Computed values

[r²SCAN+rVV10] bare Pt(111) surface, C atom (in CO; bonded to O, and to 3 Pt of the surface) of the adsorbed product of the step Ni(CO)4 → Ni(CO)3* + CO*, coverage 0.94 per nm² (remark: the program warned about the relaxation's electronic state; the product may have lower forms): bond length C-O = 1.18 Å, shortest bond length C-Pt (to the surface) = 2.08 Å, longest bond length C-Pt (to the surface) = 2.10 Å, height above the adsorbate-free surface's top heavy atom = 1.4 Å
[r²SCAN+rVV10] (100) surface of Si0.5Ge0.5 with each dimer capped by OH at silicon and H at germanium, the groups alternating sides along the row, C atom (in CO; bonded to O, and to Si and Ge of the surface) of reacted CO (inserted into a surface Ge-Si bond), coverage 0.82 per nm² (remark: one random arrangement of the alloy; other products may be lower): bond length C-O = 1.22 Å, bond length C-Si (to the surface) = 1.94 Å, bond length C-Ge (to the surface) = 2.03 Å, height above the adsorbate-free surface's top heavy atom = -0.5 Å